DFT results

hexagonal Cs6ReAs4 (cesium rhenium arsenide) (P63mc) / r2SCAN+rVV10 / volume per atom 41.4 Å³ per atom